Relaxed structures from a DFT study of an O vacancy near the interface of SiO2 on the polar faces of Al0.25Ga0.75N

They can include metastable forms and reference structures, such as a clean host or a free molecule. Learned potentials proposed many of the starting structures, and made any amorphous part.

A periodic cell (Al40Ga118H12N150O145Si66, charge +1, net moment 1 μB), relaxed in HSE06:
531
Lattice="11.0371 11.4701 0 -11.9201 11.4701 0 0.8757 -0.6175 24.9292" pbc="T T T"
N -3.011 7.164 0.547
N -9.183 8.84 0.46
N 2.296 8.828 0.453
N -3.423 18.659 0.495
N -6.865 11.064 0.617
N 4.621 11.068 0.582
N -2.083 4.155 0.705
N 3.294 5.717 0.718
N 0.151 6.439 0.721
N -6.076 7.937 0.717
N 5.426 7.94 0.678
N -2.515 15.623 0.682
N -5.678 16.365 0.735
N 2.847 17.181 0.736
N -0.282 17.912 0.719
N 5.785 16.36 0.768
N -1.16 21.041 0.85
N -1.107 1.139 0.942
N 1.032 3.395 0.863
N -0.738 9.553 0.861
N -3.704 10.325 0.894
N 7.784 10.339 0.858
N -10.04 11.889 0.887
N 1.434 11.883 0.887
N -1.552 12.595 0.94
N -4.696 13.372 0.875
N 6.78 13.383 0.88
N 0.592 14.857 0.858
N -7.783 14.166 0.961
N 3.689 14.16 0.959
Ga -7.398 9.302 1.241
Ga 4.093 9.304 1.201
Ga -3.887 16.878 1.233
Ga -1.618 19.189 1.232
Ga -3.462 5.392 1.285
Ga 1.916 7.029 1.265
Ga -1.196 7.705 1.253
Ga -4.275 8.513 1.34
Ga 7.22 8.524 1.297
Al -10.422 10.067 1.29
Al 1.043 10.06 1.275
Ga 6.343 11.564 1.347
Ga -8.177 12.322 1.329
Ga 3.299 12.316 1.313
Ga -0.764 16.163 1.34
Ga 1.479 18.503 1.274
Ga -2.469 2.392 1.422
Ga 2.789 3.975 1.423
Ga -0.331 4.695 1.353
Al 5.023 6.178 1.358
Al 9.493 10.862 1.439
Ga -5.135 11.559 1.372
Ga -2.907 13.86 1.407
Ga 2.345 15.437 1.435
Al 4.569 17.641 1.395
Al 0.59 1.658 1.471
Al -1.994 10.851 1.46
Al 0.146 13.122 1.467
Ga -6.007 14.644 1.491
Ga 5.459 14.639 1.517
N 1.974 7.016 3.248
N -1.205 7.719 3.228
N 7.174 8.492 3.246
N -7.367 9.229 3.241
N 4.114 9.233 3.206
N 1.102 9.983 3.195
N -3.869 16.918 3.222
N -1.625 19.197 3.211
N 0.671 21.456 3.211
N 0.632 1.649 3.335
N -0.308 4.693 3.298
N -3.442 5.444 3.268
N 5.017 6.222 3.261
N -4.318 8.482 3.284
N -2.029 10.793 3.329
N 9.463 10.802 3.312
N -5.143 11.558 3.319
N 6.341 11.569 3.298
N -8.187 12.326 3.296
N 3.288 12.328 3.286
N 0.189 13.113 3.328
N -0.738 16.158 3.285
N 4.57 17.687 3.296
N 1.542 18.484 3.263
N 2.813 4 3.359
N -2.937 13.872 3.35
N 8.541 13.878 3.365
N -6.001 14.674 3.404
N 5.471 14.676 3.427
N 2.373 15.466 3.37
Al 5.434 7.996 3.834
Ga 1.035 3.445 3.945
Ga -2.082 4.21 3.941
Al 3.267 5.757 3.882
Ga 0.169 6.486 3.874
Ga -2.962 7.219 3.91
Al -6.052 7.986 3.881
Al 2.389 8.766 3.86
Ga -0.688 9.499 3.868
Ga -3.813 10.273 3.926
Ga 7.675 10.289 3.891
Ga -6.9 11.021 3.927
Ga 4.582 11.029 3.902
Ga -9.962 11.802 3.876
Ga 1.514 11.795 3.872
Ga -1.586 12.592 3.934
Ga 9.89 12.599 3.938
Ga -7.788 14.128 3.931
Ga 0.598 14.902 3.949
Ga -2.514 15.676 3.911
Al -5.584 16.445 3.887
Al 5.882 16.443 3.939
Al 2.828 17.216 3.917
Ga -0.262 17.948 3.866
Ga -3.388 18.691 3.857
Al 1.95 20.228 3.889
Ga -1.126 20.977 3.862
Ga -4.699 13.342 3.962
Ga 6.776 13.349 3.974
Ga 3.686 14.122 3.955
N 5.441 8.033 5.748
N 3.241 5.768 5.785
N 0.199 6.461 5.847
N -6.052 8.021 5.792
N 2.417 8.751 5.78
N -0.69 9.51 5.815
N 7.656 10.329 5.848
N -9.967 11.818 5.826
N 1.511 11.806 5.819
N -5.566 16.433 5.782
N 5.898 16.438 5.837
N 2.808 17.221 5.821
N -0.229 17.913 5.842
N -3.359 18.709 5.806
N 1.977 20.208 5.82
N -1.125 20.991 5.82
N 1.007 3.456 5.88
N -2.022 4.216 5.89
N -2.945 7.24 5.864
N -3.843 10.303 5.883
N -6.871 11.009 5.894
N 4.621 11.023 5.863
N -1.582 12.578 5.869
N 9.896 12.591 5.881
N -4.709 13.302 5.897
N 6.772 13.318 5.91
N -7.79 14.118 5.872
N 3.69 14.116 5.896
N 0.573 14.904 5.881
N -2.452 15.675 5.858
Ga 2.803 3.966 6.412
Ga 5.032 6.237 6.417
Al 1.939 7.009 6.392
Ga 7.228 8.519 6.409
Al 4.153 9.271 6.396
Ga -2.032 10.776 6.449
Ga -2.918 13.861 6.447
Ga -6.003 14.647 6.45
Al -0.712 16.157 6.444
Al 1.507 18.447 6.422
Ga -1.583 19.204 6.424
Ga 0.642 21.51 6.445
Ga 0.637 1.633 6.462
Al -0.283 4.715 6.453
Ga -3.387 5.46 6.533
Ga -1.164 7.746 6.465
Ga -4.291 8.502 6.502
Al -7.318 9.252 6.452
Ga 1.07 10.032 6.455
Ga 9.451 10.791 6.452
Al -5.139 11.552 6.481
Al 6.347 11.564 6.462
Ga -8.206 12.315 6.474
Ga 3.267 12.306 6.478
Ga 0.196 13.082 6.478
Ga 8.554 13.875 6.471
Ga 5.47 14.651 6.503
Ga 2.356 15.422 6.459
Ga -3.808 16.93 6.466
Ga 4.585 17.712 6.509
N 2.848 3.937 8.346
N -0.279 4.702 8.342
N 1.95 7.006 8.297
N 4.21 9.251 8.291
N -0.706 16.125 8.331
N 1.518 18.427 8.331
N 0.683 1.607 8.418
N 5.095 6.215 8.414
N -1.192 7.77 8.412
N 7.229 8.493 8.354
N -7.274 9.229 8.366
N -10.37 10.109 8.421
N 1.083 10.086 8.416
N -2.025 10.76 8.383
N 9.474 10.785 8.422
N -5.146 11.569 8.379
N 6.363 11.58 8.356
N 3.245 12.342 8.434
N -8.235 12.364 8.439
N 0.233 13.032 8.425
N -2.922 13.846 8.368
N 8.561 13.86 8.402
N -6.03 14.677 8.407
N 2.39 15.379 8.396
N -3.841 16.906 8.419
N -1.591 19.225 8.371
N -3.425 5.43 8.494
N -6.394 6.235 8.506
N -4.329 8.471 8.468
N 5.449 14.679 8.463
Ga 3.268 5.72 8.921
Ga 0.154 6.503 8.943
Al 5.504 8.013 8.899
Ga 2.429 8.801 8.933
Al 3.692 14.128 8.941
Al -7.781 14.158 8.913
Ga -0.287 17.913 8.931
Ga 1.976 20.227 8.904
Ga 1.073 3.443 8.978
Ga -2.036 4.17 9.042
Ga -3.801 10.271 8.994
Ga 7.66 10.282 8.982
Ga -6.905 11.039 9.018
Ga 4.609 11.054 9.003
Al -9.947 11.861 9.048
Ga -1.588 12.56 8.967
Ga 9.915 12.614 8.961
Ga -4.69 13.366 9.002
Ga 0.616 14.841 9.039
Ga -2.47 15.622 8.996
Al -5.544 16.388 9.023
Ga 2.863 17.138 9.031
Ga -3.355 18.699 9.038
Ga -1.089 20.98 9.008
Ga -2.951 7.233 9.11
Ga -0.682 9.535 9.087
Al 1.532 11.811 9.077
Ga 6.789 13.358 9.056
Al -6.036 7.997 9.157
Al 5.895 16.407 9.152
N 5.519 8.026 10.77
N -7.818 14.214 10.757
N 3.661 14.159 10.777
N 1.951 20.159 10.845
N 1.069 3.425 10.903
N 3.237 5.787 10.935
N 0.223 6.557 10.876
N 2.479 8.764 10.873
N -3.782 10.278 10.912
N 7.735 10.262 10.945
N -1.61 12.576 10.868
N 9.936 12.619 10.911
N -2.463 15.562 10.907
N -0.246 17.94 10.863
N -1.991 4.09 10.974
N -6.958 11.028 11.009
N 4.614 11.02 10.964
N 1.558 11.815 11.035
N -4.664 13.38 10.956
N 6.849 13.356 11.012
N 0.57 14.762 10.988
N -5.561 16.378 11.029
N 2.787 17.175 11.015
N -3.304 18.681 10.975
N -1.034 21.026 11.025
N -2.943 7.216 11.053
N -0.658 9.561 11.063
N -9.946 11.9 11.052
N 5.884 16.378 11.126
Ga 5.049 6.265 11.222
Al 1.94 7.063 11.22
N -6.126 8.065 11.151
Ga 9.497 10.822 11.231
Al 1.473 18.415 11.155
Al 0.607 1.712 11.53
Ga -0.218 4.746 11.486
Al 4.216 9.243 11.462
Ga -10.263 10.047 11.51
Ga -2.038 10.819 11.529
Ga -5.119 11.57 11.487
Ga 3.38 12.406 11.467
Ga -8.108 12.488 11.49
Al -2.886 13.827 11.529
Ga -0.699 16.121 11.526
Ga 2.807 3.959 11.612
Ga 7.277 8.474 11.565
Al 0.123 12.984 11.564
Al 8.587 13.809 11.584
Ga -6.087 14.538 11.559
Ga 5.388 14.511 11.571
Ga 2.332 15.331 11.645
Ga -3.707 16.874 11.629
Ga -3.307 5.389 11.665
Ga -1.146 7.762 11.745
Ga -4.255 8.53 11.684
Al -7.509 9.327 11.677
Ga 1.157 10 11.72
Ga -1.541 19.182 11.71
Ga 6.392 11.548 11.775
Ga 4.537 17.672 11.824
O 4.634 13.377 13.018
H 2.886 4.005 13.143
O 4.444 8.929 13.116
O -8.734 9.672 13.14
O -6.899 13.557 13.059
O 0.337 1.922 13.23
O -0.089 5.239 13.245
O -0.244 12.434 13.178
O -2.649 13.598 13.224
H 2.405 15.242 13.17
H -1.425 19.351 13.237
H -1.118 7.768 13.283
O -5.059 11.391 13.259
O 8.74 13.44 13.313
O -0.611 16.598 13.264
O -2.789 5.167 13.409
O 7.063 8.433 13.358
O 1.503 9.29 13.387
O -3.294 16.687 13.37
O -4.006 8.921 13.458
O -2.45 11.04 13.679
O 4.47 17.535 13.659
Si -1.669 12.541 13.931
Si -4.032 10.426 14.009
Si -0.954 2.132 14.133
Si 5.652 8.528 14.108
Si -1.389 5.244 14.157
Si -1.912 16.656 14.199
O 5.248 7.017 14.638
Si 4.695 13.622 14.637
Si -8.501 9.231 14.74
Si -6.811 13.806 14.679
Si 2.246 9.351 14.81
O 5.834 14.795 14.817
O 2.733 19.107 14.768
O -1.121 3.712 14.933
O 3.26 10.626 14.864
O -5.679 14.96 14.901
Si 3.616 17.761 15.008
O -7.116 9.97 15.054
O 3.232 14.046 15.183
O -8.275 14.298 15.201
O -1.83 15.417 15.226
O 2.521 16.576 15.237
O -1.902 17.954 15.2
O 2.975 7.983 15.343
O 5.668 9.633 15.306
O 3.195 5.409 15.425
O -1.431 6.309 15.371
O 5.185 12.284 15.402
O -4.591 10.541 15.532
O -6.446 12.49 15.518
O -1.381 12.878 15.481
O -0.567 1.573 15.627
Si 4.012 6.799 15.674
Si 4.616 10.796 15.729
O 0.643 14.628 15.701
O -9.68 9.577 15.803
Si 2.188 15.106 15.837
O -3.868 5.543 15.88
Si -6.136 10.949 15.883
O -4.281 17.077 15.926
O 1.22 3.603 16.027
Si 2.824 3.947 16.018
O 1.197 9.601 15.986
Si -0.93 14.358 16.015
Si 6.56 15.5 16.079
Si -4.945 15.615 16.196
Si -0.252 3.052 16.268
Si -3.058 18.093 16.304
O -6.534 6.461 16.397
Si -2.678 6.557 16.381
O 8.518 8.211 16.445
O -3.043 8.131 16.604
O -1.12 21.1 16.563
O 7.715 14.529 16.66
O -3.94 14.523 16.84
O -1.022 9.793 16.987
Si 0.4 20.877 17.123
O 4.681 6.804 17.166
Si 9.333 9.37 17.23
O 5.426 15.642 17.219
O 4.272 10.629 17.291
O -6.114 15.897 17.277
Si 0.514 9.456 17.4
O -6.527 10.695 17.42
O 8.392 10.686 17.41
O 2.461 15.159 17.41
O 3.187 3.9 17.562
Si -2.444 9.319 17.558
O -1.398 14.447 17.574
O -0.962 3.244 17.684
Si 5.018 17.126 17.737
O -2.191 6.049 17.834
O -2.569 17.624 17.775
O -3.435 10.561 17.854
O 0.542 19.432 17.886
Si -2.547 2.955 18.084
Si 5.472 5.754 18.144
O 0.7 7.976 18.093
Si -2.937 14.378 18.117
O -10.252 10.562 18.217
O 1.133 10.566 18.418
O -4.711 6.198 18.582
Si 7.783 11.441 18.735
O 8.315 12.968 18.707
O -2.214 20.384 18.742
O 6.885 6.222 18.801
Si 4.619 11.057 18.806
O 6.193 11.398 18.817
Si 2.511 16.011 18.761
O 3.818 16.971 18.787
Si -6.734 11.158 18.949
O -3.132 12.976 18.878
O 1.228 16.995 18.869
Si 3.037 4.59 19.003
O 1.77 5.601 18.968
Si -3.219 5.682 19.032
O -2.032 8.819 19.046
O -7.707 12.461 19.023
Si -3.494 17.183 19.029
O -3.109 4.056 19.132
Si -3.734 11.51 19.15
O -3.334 15.572 19.149
O 3.807 12.419 19.15
Si 0.892 18.54 19.219
O 4.422 5.379 19.317
Si 1.214 7.078 19.355
O -5.292 11.641 19.457
O 4.243 9.81 19.79
O -7.291 9.885 19.796
Si -10.476 10.976 19.787
O 2.639 14.877 19.888
O 2.224 19.172 19.884
O 2.895 3.329 19.977
O 2.466 7.833 20.031
Si 0.991 11.074 19.952
Si 9.702 9.832 20.079
O 8.348 10.702 20.066
O 10.908 10.899 20.105
O 1.957 0.979 20.185
O 1.451 12.605 20.188
Si -8.559 13.266 20.159
Si 2.923 13.318 20.181
Si -1.805 9.793 20.338
O -0.543 10.797 20.349
O -0.329 18.48 20.302
O -2.692 6.362 20.388
O -0.022 6.812 20.385
O -3.066 10.786 20.442
O -2.939 17.869 20.361
Si -8.369 9.043 20.669
Si 3.119 9.127 20.743
O -9.711 9.947 20.762
O 1.939 10.214 20.934
Si -1.425 7.056 21.136
Si -1.729 18.639 21.084
O -2.07 20.215 21.246
O -1.619 8.638 21.43
O -7.606 13.327 21.459
O 3.799 13.381 21.537
O -6.187 11.197 22.146
O 5.345 11.258 22.069
O -7.914 8.622 22.173
O 3.587 8.666 22.235
O -1.448 6.419 22.647
Si -6.698 12.639 22.591
Si 4.758 12.648 22.592
O -1.77 18.019 22.612
O 5.354 4.208 23.223
O -5.385 8.637 23.184
O 6.119 8.654 23.156
O 4.908 15.711 23.225
O -0.009 4.27 23.302
O 2.758 4.712 23.349
O 1.541 7.301 23.268
O -5.491 13.425 23.334
O -0.452 15.762 23.28
O 1.095 18.796 23.285
O -1.286 1.918 23.401
O -2.717 4.094 23.418
O -4.126 6.243 23.446
O 7.412 6.274 23.39
O -1.711 13.384 23.387
O 5.94 13.438 23.375
O -3.136 15.575 23.381
O 2.303 16.176 23.363
O 1.541 0.874 23.527
O 4.683 6.621 23.544
Ga 6.013 10.398 23.502
O 1.094 12.325 23.521
Si 2.262 19.845 23.548
Si 2.683 8.367 23.569
O 8.696 8.351 23.598
O 10.334 10.35 23.639
Ga -5.479 10.374 23.563
O -3.734 10.892 23.617
O 7.759 10.922 23.58
O 4.191 18.107 23.579
Ga 1.186 5.56 23.695
O -2.815 8.309 23.67
O 1.985 9.843 23.733
O -9.414 9.882 23.681
O -1.17 10.327 23.651
O 3.677 12.091 23.744
Ga -4.901 15.192 23.706
Ga 6.554 15.201 23.743
Ga 0.741 17.047 23.691
Si -2.959 18.243 23.692
Si -1.282 3.461 23.818
Si 4.209 5.088 23.845
Si -2.577 6.723 23.757
Si 6.156 7.251 23.828
O -7.815 12.193 23.754
Si -1.709 14.93 23.793
Ga -0.202 0.595 23.891
Si -5.363 7.243 23.873
Ga -0.653 12.042 23.889
Si 3.749 16.559 23.864
Si 8.859 9.875 24.02
Si -2.636 9.842 24.057
Si -9.196 11.432 24.061
Si 2.264 11.4 24.061
H 1.929 2.755 24.769
H 0.077 9.033 24.772
H -3.853 12.713 24.78
H 7.627 12.742 24.785
H 1.499 14.221 24.764
H -0.336 20.52 24.759
H -6.826 13.577 24.877
H 4.674 13.582 24.876
